DFT results

monoclinic HfO2 in P21/c, #14, La-on-Hf substitution complexed with a F-on-O substitution (La_Hf–F_O), charge +1, spin 1/2, on the O site with 3 Hf at a mean 2.08 Å, about C1 symmetry, nucleus: O with 1 O at 2.09 Å and 4 Hf at 2.21 to 2.46 Å, 2.09 Å from the atom with the most spin by r2SCAN on HSE06 geometries -> nuclear quadrupole coupling constant of ¹⁷O -6.47 MHz, ∫(ρ↑ − ρ↓) dV over the atom's Voronoi cell 0.425 electrons
α-Al2O3 in R-3c, #167, Mg-on-Al substitution complexed with a Ge-on-Al substitution (Mg_Al–Ge_Al), charge +1, spin 1/2, about C1 symmetry, nucleus: O with 4 Al at 1.87 to 2.03 Å, 2.56 Å from the atom with the most spin by PBEsol on HSE06 geometries (remark: HSE06, which gave the structure, may spread the hole too far; the sign means little, as η is near 1) -> nuclear quadrupole coupling constant of ¹⁷O -0.97 MHz